Computed values

When NiMoP [P-62m] (relaxed using the r2SCAN functional) is calculated with LAK + Boltzmann transport with a constant mean free path (remark: not checked against measurements), the transverse orbital magnetoresistance Δρ/ρ (averaged over three axes, with field times mean free path at 100 T nm) is 0.77 %, the transverse orbital magnetoresistance Δρ/ρ (averaged over three axes, with field times mean free path at 1000 T nm) is 22 %, the longitudinal orbital magnetoresistance Δρ/ρ (averaged over three axes, with field times mean free path at 100 T nm) is 0.27 % and the longitudinal orbital magnetoresistance Δρ/ρ (averaged over three axes, with field times mean free path at 1000 T nm) is 5.6 %.

When NiZnSb [F-43m] (r2SCAN structure) is calculated with LAK + Boltzmann transport with a constant mean free path (remark: not checked against measurements), the transverse orbital magnetoresistance Δρ/ρ (averaged over three axes, with field times mean free path at 100 T nm) is 0.58 %, the transverse orbital magnetoresistance Δρ/ρ (averaged over three axes, with field times mean free path at 1000 T nm) is 18 %, the longitudinal orbital magnetoresistance Δρ/ρ (averaged over three axes, with field times mean free path at 100 T nm) is 0.54 % and the longitudinal orbital magnetoresistance Δρ/ρ (averaged over three axes, with field times mean free path at 1000 T nm) is 16 %.

We ran PBEsol + Boltzmann transport with a constant mean free path on NiPdTe [Pnma] (r2SCAN structure, axes b < c < a) (remark: not checked against measurements) and found that its transverse orbital magnetoresistance Δρ/ρ (averaged over three axes, with field times mean free path at 100 T nm) is 2.4 %, its transverse orbital magnetoresistance Δρ/ρ (averaged over three axes, with field times mean free path at 1000 T nm) is 50 %, its longitudinal orbital magnetoresistance Δρ/ρ (averaged over three axes, with field times mean free path at 100 T nm) is 1.7 % and its longitudinal orbital magnetoresistance Δρ/ρ (averaged over three axes, with field times mean free path at 1000 T nm) is 29 %.

We ran PBEsol + Boltzmann transport with a constant mean free path on beta-ZrSi [Cmcm] (r2SCAN structure, axes c < a < b) (remark: not checked against measurements) and found that its transverse orbital magnetoresistance Δρ/ρ (averaged over three axes, with field times mean free path at 100 T nm) is 2.1 %, its transverse orbital magnetoresistance Δρ/ρ (averaged over three axes, with field times mean free path at 1000 T nm) is 58 %, its longitudinal orbital magnetoresistance Δρ/ρ (averaged over three axes, with field times mean free path at 100 T nm) is 1.5 % and its longitudinal orbital magnetoresistance Δρ/ρ (averaged over three axes, with field times mean free path at 1000 T nm) is 26 %.